First-principles data

At the PBEsol ΔSCF on r2SCAN geometries level, the S-Sr pair (S_{O}–Sr_{Hf}) in monoclinic HfO2 (No. 14) (charge -2, on the O site with 3 Hf at 2.04 to 2.14 Å, atom: Hf with 6 O at 2.03 to 2.23 Å and 1 S at 2.42 Å, 2.4 Å from the defect) (remark: such values missed their lab check, which had only other elements; the frozen core may make Hf's shifts 10 to 20% too large) shows a core-level Hf 4f binding-energy shift (relative to the perfect crystal) of -0.68 eV.
At the LAK ΔSCF on r2SCAN geometries level, a Hf atom (bonded to 5 O at 1.99 to 2.22 Å, 1 H at 2.31 Å and 1 Pt at 3.00 Å; bonded to the added H; 3.0 Å into the monoclinic HfO2(010) from the electrode's outer plane) at H on O's site (1.7 Å into the monoclinic HfO2(010) from the electrode's outer plane) in a stack of m-HfO2(010) between Pt(111) electrodes (remark: atoms' shifts narrowly missed their lab check; one small model of the interface; the frozen core made Hf's shifts 21% too large in test molecules) shows a core-level Hf 4f binding-energy shift (relative to the same atom without the defect) of 0.20 eV.
According to HSE06 ΔSCF on r2SCAN geometries, La on Zr's site next to interstitial H in HfZrO4 (Pc) (polar orthorhombic phase, Hf and Zr in alternate (001) planes, charge 0, atom: Hf with 7 O at 2.02 to 2.29 Å, 3.8 Å from the defect) (remark: such values missed their lab check, which had only other elements; the frozen core may make Hf's shifts 10 to 20% too large) has a core-level Hf 4f binding-energy shift (relative to the perfect crystal) of -0.15 eV.
At the HSE06 ΔSCF level, a Hf atom (bonded to 6 O at 1.98 to 2.13 Å; 3.5 Å from the defect's centre; 3.4 Å into the amorphous HfO2 from the interface) at interstitial H (charge +1; 5.8 Å into the amorphous HfO2 from the interface) in a stack of amorphous SiO2 capped with amorphous HfO2 (remark: atoms' shifts narrowly missed their lab check; one small model of the interface; the frozen core made Hf's shifts 21% too large in test molecules) shows a core-level Hf 4f binding-energy shift (relative to the same atom without the defect) of 0.14 eV.
At the r2SCAN ΔSCF on HSE06 geometries level, a Hf atom (bonded to 5 O at 1.97 to 2.09 Å; 3.8 Å from the defect's centre; 1.5 Å into the orthorhombic Hf0.5Zr0.5O2 from the interface) at an O vacancy with added N (charge +5; 1.0 Å into the amorphous SiO2 from the interface) in a stack of o-Hf0.5Zr0.5O2(100) on a-SiO2 (remark: atoms' shifts narrowly missed their lab check; one small model of the interface; the alloy is an ordered stand-in; includes a wider rearrangement of the stack; atoms move off their sites; the passivant doesn't stay bonded at the defect; the frozen core made Hf's shifts 21% too large in test molecules) shows a core-level Hf 4f binding-energy shift (relative to the mean line inside the orthorhombic Hf0.5Zr0.5O2 without the defect) of 0.99 eV.
According to PBEsol ΔSCF on r2SCAN geometries, the C-Hf pair (C_{O}–Hf_{Al}) in α-Al2O3 (charge +1, atom: Hf with 5 O at 1.97 to 2.20 Å and 1 C at 2.17 Å, part of the defect) (remark: such values missed their lab check, which had only other elements; the frozen core may make Hf's shifts 10 to 20% too large) has a core-level Hf 4f binding-energy shift (relative to Hf on Al's site at charge +1) of -0.85 eV.
According to r2SCAN ΔSCF, a Hf atom (bonded to 7 O at 1.97 to 2.34 Å; bonded to the added O; 2.8 Å into the monoclinic HfO2(010) from the electrode's outer plane) at interstitial O (3.8 Å into the monoclinic HfO2(010) from the electrode's outer plane) in a stack of monoclinic HfO2(010) sandwiched between Mo(110) electrodes with 5.6 additional O atoms/nm² (remark: atoms' shifts narrowly missed their lab check; one small model of the interface; includes a wider rearrangement of the stack; atoms move off their sites; a final state screened by an electron from the metal, up to 1 eV under the poorly screened one; the shift's zero is unsure by a few tenths of an eV; the frozen core made Hf's shifts 21% too large in test molecules) has a core-level Hf 4f binding-energy shift (relative to the mean line 3 to 5.5 Å from the metal in the monoclinic HfO2(010) without the defect) of -0.37 eV.
According to PBEsol ΔSCF on r2SCAN geometries, a Hf atom (bonded to 4 O at 2.08 to 2.29 Å and 2 W at 3.04 to 3.12 Å; 2.2 Å from the defect's centre; 2.4 Å into the orthorhombic Hf0.5Zr0.5O2 from the electrode's outer plane that the polarization points towards) at an O vacancy (2.0 Å into the orthorhombic Hf0.5Zr0.5O2 from the electrode's outer plane that the polarization points towards) in a stack of orthorhombic-phase Hf0.5Zr0.5O2 layer contacted on both sides by tungsten (001) (remark: atoms' shifts narrowly missed their lab check; one small model of the interface; without the defect, a final state screened by an electron from the metal, up to 1 eV under the poorly screened one; a final state screened by an electron from the metal, up to 1 eV under the poorly screened one; the frozen core made Hf's shifts 21% too large in test molecules) has a core-level Hf 4f binding-energy shift (relative to the same atom without the defect) of -0.40 eV, an initial-state part of the Hf 4f shift (relative to the same atom without the defect) of -0.12 eV and a final-state (screening) part of the Hf 4f shift (relative to the same atom without the defect) of -0.28 eV.
At the PBEsol ΔSCF on r2SCAN geometries level, a Hf atom (bonded to 7 O at 2.01 to 2.30 Å; 3.1 Å from the defect's centre; 3.1 Å into the monoclinic HfO2(010) from the electrode's outer plane) at interstitial H (2.1 Å into the monoclinic HfO2(010) from the electrode's outer plane) in a stack of metal-insulator-metal stack of monoclinic (010) HfO2 with (001) TiN electrodes and an additional oxygen dose of 7.5 × 10¹⁴ atoms/cm² (remark: atoms' shifts narrowly missed their lab check; one small model of the interface; the shift's zero is unsure by a few tenths of an eV; the frozen core made Hf's shifts 21% too large in test molecules) shows a core-level Hf 4f binding-energy shift (relative to the mean line 3 to 5.5 Å from the metal in the monoclinic HfO2(010) without the defect) of -0.03 eV, an initial-state part of the Hf 4f shift (relative to the mean line 3 to 5.5 Å from the metal in the monoclinic HfO2(010) without the defect) of -0.01 eV and a final-state (screening) part of the Hf 4f shift (relative to the mean line 3 to 5.5 Å from the metal in the monoclinic HfO2(010) without the defect) of -0.02 eV.
At the HSE06 ΔSCF level, a Hf atom (bonded to 5 O at 2.00 to 2.18 Å and 1 H at 2.04 Å; bonded to the added H; 4.0 Å into the amorphous HfO2 from the SiO2/HfO2 interface nearest the channel's lower face) at interstitial H (charge -1; 3.7 Å into the amorphous HfO2 from the SiO2/HfO2 interface nearest the channel's lower face) in a stack of HfO2/SiO2 gate stack on Si(110) (remark: atoms' shifts narrowly missed their lab check; one small model of the interface; includes a wider rearrangement of the stack; a final state kept from drawing electrons into an empty level; the frozen core made Hf's shifts 21% too large in test molecules) shows a core-level Hf 4f binding-energy shift (relative to the mean line inside the amorphous HfO2 without the defect) of -0.28 eV.
At the r2SCAN ΔSCF level, the Ge-Hf pair (Ge_{Y}–Hf_{Y}) in cubic Y2O3 (No. 206) (charge -2, on the Y site with 6 O at 2.28 Å and the Y site with 6 O at 2.25 to 2.33 Å, atom: Hf with 6 O at 1.97 to 2.22 Å, part of the defect) (remark: such values missed their lab check, which had only other elements; the frozen core may make Hf's shifts 10 to 20% too large; less sure, as charge may have moved towards the hole) shows a core-level Hf 4f binding-energy shift (relative to Hf on Y's site at charge +1) of -1.29 eV and a final-state (screening) part of the Hf 4f shift (relative to Hf on Y's site at charge +1) of -0.09 eV.
According to HSE06 ΔSCF, a Hf atom (bonded to 6 O at 2.00 to 2.33 Å; 2.2 Å from the defect's centre; at the interface) at an O vacancy (charge +2; 0.1 Å into the amorphous HfO2 from the interface) in a stack of amorphous HfO2 on amorphous In3GaZn2O8 (remark: atoms' shifts narrowly missed their lab check; one small model of the interface; includes a wider rearrangement of the stack; atoms move off their sites; the frozen core made Hf's shifts 21% too large in test molecules) has a core-level Hf 4f binding-energy shift (relative to the same atom without the defect) of 0.46 eV.
At the HSE06 ΔSCF level, a Hf atom (bonded to 7 O at 1.96 to 2.40 Å; 0.3 Å into the amorphous SiO2 from the SiO2/HfO2 interface nearest the channel's lower face) in a stack of HfO2/SiO2 on s-Si0.5Ge0.5(001) (pseudomorphic to Si) (remark: atoms' shifts narrowly missed their lab check; one small model of the interface; the alloy is an ordered stand-in; a final state kept from drawing electrons into an empty level; the frozen core made Hf's shifts 21% too large in test molecules; includes this model's interface dipole) shows a core-level Hf 4f binding-energy shift (relative to the mean line inside the amorphous HfO2) of 0.05 eV.
At the r2SCAN ΔSCF on HSE06 geometries level, a Hf atom (bonded to 6 O at 2.11 to 2.23 Å and 1 F at 2.11 Å; bonded to the added F; 5.2 Å into the amorphous HfO2 from the interface) at an O vacancy with added F (charge +1; 5.5 Å into the amorphous HfO2 from the interface) in a stack of amorphous In2O3 capped with amorphous HfO2 (remark: atoms' shifts narrowly missed their lab check; one small model of the interface; the frozen core made Hf's shifts 21% too large in test molecules) shows a core-level Hf 4f binding-energy shift (relative to the mean line inside the amorphous HfO2 without the defect) of 0.72 eV.
According to r2SCAN ΔSCF on HSE06 geometries, a Hf atom (bonded to 5 O at 1.89 to 2.17 Å; 2.9 Å from the defect's centre; 2.8 Å into the amorphous Hf0.5Zr0.5O2 from the SiO2/Hf0.5Zr0.5O2 interface nearest the channel's lower face) at interstitial H (charge +1; 4.9 Å into the amorphous Hf0.5Zr0.5O2 from the SiO2/Hf0.5Zr0.5O2 interface nearest the channel's upper face) in a stack of Hf0.5Zr0.5O2/SiO2 gate stack on Si(001) (remark: atoms' shifts narrowly missed their lab check; one small model of the interface; a final state kept from drawing electrons into an empty level; the frozen core made Hf's shifts 21% too large in test molecules) has a core-level Hf 4f binding-energy shift (relative to the mean line inside the amorphous Hf0.5Zr0.5O2 without the defect) of 0.14 eV.
At the r2SCAN ΔSCF level, Hf on La's site next to N on O's site in hexagonal La2O3 (P-3m1) (charge -2, on the O site with 4 La at 2.37 to 2.45 Å, atom: Hf with 1 N at 2.02 Å and 4 O at 2.07 to 2.23 Å, part of the defect) (remark: such values missed their lab check, which had only other elements; the frozen core may make Hf's shifts 10 to 20% too large) shows a core-level Hf 4f binding-energy shift (relative to Hf on La's site at charge +1) of -1.36 eV, an initial-state part of the Hf 4f shift (relative to Hf on La's site at charge +1) of -0.86 eV and a final-state (screening) part of the Hf 4f shift (relative to Hf on La's site at charge +1) of -0.50 eV.